Calculated properties

PuMgO4 (Cmmm) was studied in DFT (r2SCAN), where its crystallographic density D_x equals 7.50 g/cm^3, its energy relative to the most stable decomposition products equals 11 meV per atom and its cohesive energy E_c equals 5.49 eV/atom.